Calculated properties

Compound, Symmetry, Functional, Heat of formation [eV atom⁻¹]
CaZn2CdO4, "Pm, #6", PBE, -1.71